First-principles data

trigonal Mg3Au in P-3c1, geometry optimized at the r²SCAN level / r2SCAN + Boltzmann transport with a constant relaxation time (remark: this method missed its lab check on Hall coefficients for a constant mean free path; a component's sign depends on the scattering that is assumed) / ordinary Hall effect (OHE) coefficient in a weak a-axis magnetic field at 295 K (negative for electrons) 1.68 ×10⁻¹⁰ m³/C / 295 K low-field ordinary Hall coefficient (B along c, electrons negative, holes positive) 0.174 ×10⁻¹⁰ m³/C / directionally averaged low-field Hall coefficient R_0 at T = 295 K 1.18 ×10⁻¹⁰ m³/C